With r²SCAN, we obtain for the (Hf_Si–P_Si) defect complex in β-Si₃N₄ (P6₃/m) (charge -3, C1 symmetry, atom: the defect's P, with 2 N as neighbours) (remark: further local modes may be missing) a N-P-N angle of 102 deg.